Simulation summary

CuCo2I6, nanosheet
functional: r2SCAN
remark: doubtful
density of states at the Fermi level: 0.662 states/eV per atom
spin polarisation near the Fermi level: 67.61 %
largest spin moment on one atom: 0.916 μB

GaSe, nanosheet, under an in-plane biaxial strain of -0.8%
functional: PBEsol
ionization potential: 5.92 eV

tetragonal ordered In0.8Al0.2As [I-4], in the In4AlP5 lattice
functional: LDA
calculated band gap: 0.32 eV

HfZrNb4 [F-43m]
functional: PET-OMat-S (machine-learned potential)
volume: 20.2 Å³ per atom

orthorhombic InBN2 [Pmmn]
functional: rev-vdW-DF2
energy of formation: -0.08 eV per atom

rhombohedral Sn2Ge2SSe3 [R-3m]
functional: PET-MAD-S 1.6 (machine-learned potential)
lowest optical phonon at the zone centre (negative if imaginary): -101.6 cm⁻¹

spinel-type HgAl2Se4
functional: HSE06@PBE
calculated band gap: 1.25 eV

Cs2FeGaS4 [C2], +3% biaxial strain in the (001) plane
functional: r2SCAN
net moment: 0.00 μB per atom

PdIn [P-3m1]
functional: r2SCAN
calculated band gap: 0.00 eV
observed: PdIn (B2, Pm-3m): band gap 0 eV (a metal, no gap)

MoSTe [P63mc]
functional: HSEsol
calculated smallest direct gap: 1.847 eV

GaAl3Sb4 [Cm]
functional: PET-OMAD-S (machine-learned potential)
volume: 29.0 Å³ per atom

orthorhombic Sn2NTe [Pmm2]
functional: PBE
density of states within about 0.2 eV of the Fermi level: 0.383 states/eV per atom

Li2MnCoAs2 [P-4m2]
functional: revTPSS
remark: doubtful
calculated band gap: 0.00 eV

monoclinic HfTi7Si7Ge [Pm], at p = 3 GPa
functional: PBE
calculated band gap: 0.00 eV

orthorhombic NbAl [Cmmm]
functional: PBEsol
remark: without LO-TO splitting
top optical phonon: 321 cm⁻¹

tetragonal SrCaCr2O4 [I4/mmm]
functional: SevenNet-0 (machine-learned potential)
remark: not the ground state
lowest optical phonon at the zone centre (negative if imaginary): -150.4 cm⁻¹